Simulation summary

According to PBEsol on HSE06 geometries, the point defect Os_Ga in zinc-blende GaAs [F-43m] (charge 0, spin 1/2, about C3v symmetry, nucleus: Ga with 4 As at 2.45 Å, 8.09 Å from the atom with the most spin, mean of 3 alike) (remark: sensitive to the k-mesh; the isotropic part lacks core polarization) has an isotropic hyperfine parameter a(⁶⁹Ga) of 46.9 MHz and a dipolar hyperfine coupling T(⁶⁹Ga) (A∥ = A_iso + 2T) of 0.92 MHz.